Calculated properties

Task: estimate the r2SCAN+D3(BJ) result for K$_3$NaH$_2$O$_2$Cl$_2$ [Pm] (remark: doubtful: it includes the strain energy of another functional's geometry).
Answer: enthalpy of mixing ΔH$_{mix}$ from the P21/m end members K$_2$HOCl and Na$_2$HOCl 14.02 meV atom⁻¹

Q: What does r2SCAN+D3(BJ) give for KNaHOCl [Pm] (remark: doubtful: it includes the strain energy of another functional's geometry)?
A: The enthalpy of mixing ΔH$_{mix}$ from the P21/m end members K$_2$HOCl and Na$_2$HOCl is 10.88 meV atom⁻¹.